| Formula | Case | Functional | Remark | Binding energy, positive = bound, referenced to 2 separate F interstitial atoms 6.3 Å into the amorphous InGaZnO4, at EF = EV(a-InGaZnO4) [eV] | Binding energy relative to 2 separated F interstitials 6.3 Å deep in amorphous InGaZnO4 (positive for binding), with the Fermi level at the a-InGaZnO4 midgap [eV] |
|---|---|---|---|---|---|
| missing O atom with 2 F atoms added, near the boundary of amorphous Al2O3 on amorphous InGaZnO4 | 0.2 Å into the amorphous InGaZnO4 from interface 1 | HSE | one site in one model; a lower structure may be missing; not checked against measurements | 4.31 | 1.68 |